We ran PBEsol on Ba2GaTaO6 [Fm-3m] and found that its mass per unit volume is 7.960 g/cm^3, its mean nearest-neighbour distance is 2.167 Å, its lattice parameter a is 8.034 Å and its mean bond length between the Ba site and its 12 nearest neighbours is 2.840 Å.
When AlGa4NP4 [R3m] is calculated with r²SCAN, the mass per unit volume is 4.043 g/cm^3, the mean nearest-neighbour distance is 2.229 Å, the lattice parameter a is 3.715 Å, the lattice constant c is 45.75 Å and the mean bond length between the P site and its 4 nearest neighbours is 2.319 Å.
When Ni₅CuSb₂ [No. 160] (R3m ordered phase, 25% dissimilar pairs) is calculated with r²SCAN, the mass per unit volume is 9.153 g/cm^3, the mean nearest-neighbour distance is 2.474 Å, the lattice parameter a is 4.065 Å and the lattice constant c is 45.67 Å.
When H₂NiO₂ [No. 12] is calculated with rev-vdW-DF2, the mass per unit volume is 4.035 g/cm^3, the mean nearest-neighbour distance is 1.198 Å, the lattice parameter a is 5.486 Å, the lattice constant b is 3.135 Å, the lattice constant c is 4.436 Å and the β (conventional cell) is 90.03 degrees. Measurements on H2NiO2 (theophrastite, P-3m1) find a density of 3.95 g/cm³ (calculated from X-ray cell).
We ran r²SCAN on TaCoNiTi [No. 216] (remark: doubtful: the cells may be in different spin or electronic states, so their differences needn't come from the stated change) and found that its mass per unit volume is 10.24 g/cm^3, its mean nearest-neighbour distance is 2.632 Å, its lattice parameter a is 6.079 Å and its mean bond length between the Ti site and its 8 nearest neighbours is 2.632 Å.
We ran r²SCAN on Y₃RuTl₃Ge₂ [No. 189] and found that its mass per unit volume is 9.104 g/cm^3, its mean nearest-neighbour distance is 2.884 Å, its lattice parameter a is 7.451 Å, its lattice constant c is 4.273 Å and its mean bond length between the Tl site and its 6 nearest neighbours is 2.953 Å.
We ran PBEsol on PtTi [No. 62] and found that its mass per unit volume is 13.21 g/cm^3, its mean nearest-neighbour distance is 2.644 Å, its lattice parameter a is 5.061 Å, its lattice constant b is 4.437 Å, its lattice constant c is 5.440 Å and its shortest Pt nearest-neighbor distance is 2.644 Å.
We ran HSE06 on BaAg2GeSe4 [I-42m] and found that its mass per unit volume is 5.675 g/cm^3, its mean nearest-neighbour distance is 2.576 Å, its lattice parameter a is 7.158 Å, its lattice constant c is 8.470 Å and its mean bond length between the Ge site and its 4 nearest neighbours is 2.356 Å. Experiment gives BaAg2GeSe4 (orthorhombic, I222) a density of 5.821 g/cm³ (X-ray density).